First-principles data

Within r2SCAN, RhAs2 (rhodium diarsenide) (P21/c, No. 14) is found to have an energy required to release solid arsenic of 0.61 eV per As atom and a first-step mass loss due to As release of 44.5 %.